Calculated properties

SrMn2As2 (space group P-3m1, trigonal) (under biaxial strain of +0.8% in the (0001) plane) was studied in DFT (PBE), where its strain perpendicular to the (0001) plane equals -0.407 %. Ti4CrC5 (space group R-3m, rhombohedral) (under biaxial strain of -1.5% in the (0001) plane) was studied in DFT (PBE), where its strain perpendicular to the (0001) plane equals 0.879 %. Within rev-vdW-DF2, CdGeSb2Se5 (space group P3m1) (-1% biaxial strain in the (0001) plane) is found to have a strain perpendicular to the (0001) plane of 1.056 %. Within DFT (PBEsol), GaAlO3 (space group R3c) (-0.75% biaxial strain in the (0001) plane) is found to have a strain perpendicular to the (0001) plane of 0.475 %.